Pd₅Te₂ (palladium telluride) (space group C2/m), (100) facet, slab thickness = 12.4 Å by SG4 (remark: doubtful: it includes the strain energy of another functional's geometry) -> surface energy 1.29 J/m²
intermetallic Nb₄VTl (space group Amm2) by PBEsol -> density of states within about 0.4 eV of the Fermi level 0.925 states/eV per atom, highest zone-centre vibration of the computed cell 255.1 cm⁻¹, energy of mixing from V5Tl and Nb5Tl in the Cmmm structure 45.46 meV/atom
AgPbAsS₃ (space group P2₁/c), (001) facet, slab thickness = 3.6 Å by r2SCAN -> ionization energy 5.28 eV
Sn3GeS3Se5 (space group P3m1), neutral Se vacancy (site 3 of 5), 48-atom cell by optB86b-vdW -> net spin moment of the cell 0.008 μB, largest spin moment on one atom 0.001 μB
SrGa6 (space group P4/mmm) by r2SCAN (remark: doubtful: two programs disagree under PBEsol) -> lattice constant c 7.737 Å
In₈PAs₇ (space group Cm), substitutional Se impurity at the As site (site 4 of 7), sublattice concentration 1/21 by PET-OMAD-S+D3(BJ) (machine-learned potential) -> substitution energy -0.47 eV
intermetallic Mg₃Ga₁₃ (space group Amm2), substitutional Zn impurity at the Ga site (site 3 of 7), sublattice concentration 1/26 by PBEsol -> substitution energy 0.14 eV
Ag, Al at a substitutional site, sublattice concentration 1/27 by r2SCAN+D3(BJ) -> substitution energy -0.05 eV
LaTaN2O (space group Pbcm) by PBEsol (remark: without LO-TO splitting) -> highest zone-center phonon 930 cm⁻¹
SnGeSi₁₀ (space group Pmm2) by r2SCAN -> lattice constant a 3.921 Å, lattice constant b 3.921 Å, lattice constant c 16.71 Å
Sc6RuGe2 (space group P-62m) by PBEsol -> lowest optical phonon at the zone centre (negative if imaginary) 97.64 cm⁻¹
intermetallic LaYIn₆ (space group P-6m2), neutral Y-on-In antisite defect (site 2 of 2), 24-site supercell, all Δμ = 0 relative to the elemental phases by r2SCAN -> formation energy 0.07 eV
intermetallic Ag₈In₂Sn (space group P-1), neutral Sn-on-In antisite defect, 33-site supercell, all Δμ = 0 relative to the elemental phases by HSE06 (remark: doubtful: it includes the strain energy of another functional's geometry) -> formation energy 0.32 eV
FeCo4Ni8 (space group C2/m), (001) surface, 10.1 Å film by HISS (remark: doubtful: the cells may be in different spin or electronic states, so their differences needn't come from the stated change) -> density of states within about 0.2 eV of the Fermi level 0.238 states/eV per atom, spin polarisation near the Fermi level -17.69 %, largest spin moment on one atom 3.385 μB
BaSn₅Te₆ (barium tin telluride) (space group C2/m), (010) facet, slab thickness = 13.6 Å by rev-vdW-DF2 -> electron affinity 4.34 eV
TiMoSiC₃ (space group P3m1), neutral Mo monovacancy (site 2 of 2), 48-site supercell, all Δμ = 0 relative to the elemental phases by r2SCAN+SOC (remark: doubtful: it includes the strain energy of another functional's geometry) -> formation energy 2.78 eV
Nb2Ru (space group P-3m1) by r2SCAN+SOC -> density of states within about 0.2 eV of the Fermi level 0.433 states/eV per atom
Ta2CrC3 (space group P-3m1), neutral Cr-on-Ta antisite (site 1 of 3), 48-atom cell by r2SCAN -> mean outward shift of the defect site's first shell of neighbours -0.026 Å, largest shift of a host atom 0.048 Å
intermetallic CaNi₂Ga (space group P6₃/mmc), neutral Ni-on-Ga antisite defect, 32-site supercell, all Δμ = 0 relative to the elemental phases by SCAN+rVV10 (remark: doubtful: it includes the strain energy of another functional's geometry) -> formation energy 1.56 eV
Co3Rh2NiAl6 (space group Immm) by PET-OMat-S (machine-learned potential) -> volume 12.4 Å³ per atom
intermetallic MgGdAg (space group P-62m) by r2SCAN (remark: not the ground state; doubtful: it relaxed to a cell whose proportions differ from the given one's by over 8%) -> density of states within about 0.2 eV of the Fermi level 0.668 states/eV per atom, spin polarisation near the Fermi level 6.70 %, largest spin moment on one atom 7.433 μB
L12 PdCu₃, substitutional Cr impurity at the Cu site, sublattice concentration 1/24 by PET-OMat-S (machine-learned potential) -> substitution energy 0.65 eV
MgBe₂N₂ (magnesium beryllium nitride) (space group P-3m1), (10-11) facet, slab thickness = 13.6 Å by r2SCAN+D3(BJ)-ATM -> surface energy 1.46 J/m²
half-Heusler DyPdBi, substitutional Pb impurity at the Bi site, sublattice concentration 1/8 by PBEsol -> substitution energy 0.35 eV